Simulation summary

ReMn3Co8Ge4 in Pm-3m, No. 221 by DFT (r2SCAN) => volume 12 Å3/atom
As6S5 in P1 by DFT (r2SCAN) => r2SCAN-calculated ε_inf 6.21
Ta2Se in P4/nmm by r2SCAN+D4 => elastic shear modulus 43 GPa, elastic modulus (E) 110 GPa
potassium metagallate in Pbca, No. 61 by DFT (r2SCAN) => volumetric mass density 3.89 g/cm3, decomposition energy (negative if stable) -128 meV per atom, cohesive energy (E_coh) 4.39 eV/atom; vs observed: density 3.78 g/cm³
LaAlBr6 in C2/c, No. 15 by r2SCAN+U ΔSCF, scaled to measurement => estimated lowest 4f→5d absorption energy of Ce³⁺ 3.49 eV
Pa2ZrN3 (10-10) surface in P63/mmc, No. 194 by DFT (r2SCAN) (remark: on (10−10), next to Pa) => dissociation barrier of adsorbed N2 (r2SCAN) 0.68 eV, final-state energy for N2 dissociation onto adjacent sites (r2SCAN) -7.44 eV, r2SCAN transition-state energy for N2 dissociation -3.220 eV
Zr5Te6 in P63/mmc, No. 194 by r2SCAN+rVV10 => magnetization M 0.0 μ_B/atom
beryllium diboride in P-3m1, No. 164 by DFT (r2SCAN) => volumetric mass density 2.32 g/cm3, cohesive energy (E_coh) 5.29 eV/atom, DOS at the Fermi level 0.141 per eV per atom; vs observed: BeB2 (phase not stated): density 2.42 g/cm³ (theoretical density)
Li15Ni2Co15C64O64 in R3m, No. 160 by DFT (r2SCAN) => ΔEf -0.8 eV/atom
Li4Co5Ge3O16 in P2 by r2SCAN+U => elastic shear modulus 94 GPa, elastic modulus (E) 237 GPa
Ti2V2SnC3 in P63/mmc, No. 194 by DFT (r2SCAN) (remark: the magnetic order is undecided) => magnetization M 0.2 μ_B/atom
Ca5Pt3 in I4/mcm, No. 140 by DFT (r2SCAN) => bulk modulus B0 52 GPa
chromium oxide trifluoride in P41, No. 76 by r2SCAN+U+rVV10 => ΔEf -2.3 eV/atom
ZnRe3N6 in P63/mcm, No. 193 by DFT (r2SCAN) => volume 11 Å3/atom
Ni2V4MoO15 in P-1, No. 2 by r2SCAN+U+rVV10 (remark: the magnetic order is undecided) => magnetization M 0.0 μ_B/atom
PbLa2Se4 (110) surface in I-42d, No. 122 by r2SCAN+rVV10 => specific surface energy 0.7 J/m²
B3AsP2 in Cmc21 by r2SCAN+rVV10 => ΔEf -0.4 eV/atom
Mg3Sb2As2O6F6 in Fmm2, No. 42 by hybrid DFT (HSE06) => calculated band gap 4.8 eV
inverse spinel nickel aluminum oxide in Imma, No. 74 by r2SCAN+U => ΔEf -2.7 eV/atom; vs observed: NiAl2O4 (Fd-3m): formation enthalpy -459.25 kcal/mol (298 K)
Ta2Si2C5 in P-3m1, No. 164, isolated Cu impurity by DFT (r2SCAN) => solution energy of Cu 1.03 eV, solution enthalpy ΔH_sol of Cu at the solid solubility limit 1.03 eV, relaxation volume of the Cu solute 5.5 Å^3, heat of solution at saturation minus that from the element 0.00 eV
Li2HgS2 in Pna21, No. 33 by hybrid DFT (HSE06) => calculated band gap 3.1 eV
ordered Ge0.5Si0.5O2 in C2, No. 5 by hybrid DFT (HSE06) => calculated smallest direct gap 6.19 eV
Tl2Ta3HS6 in P63/mcm, No. 193 by r2SCAN+rVV10 => bulk modulus B0 64 GPa
Pr10H3(SeH)3Se12 in P63/m, No. 176 by DFT (r2SCAN) (remark: 4f moments left out) => magnetization M 0.0 μ_B/atom